First-principles data

| Crystal | Symmetry | Method | Theoretical density [g/cm3] | Mean nearest-neighbor separation [Å] | Lattice parameter a [Å] | Lattice parameter b [Å] | Lattice parameter c [Å] | ∠(a, c) of the conventional cell [degrees] |
|---|---|---|---|---|---|---|---|---|
| Tl₂Rb₃KI₆ | C2 | r2SCAN meta-GGA | 4.289 | 3.560 | 8.856 | 15.35 | 8.851 | 109.4 |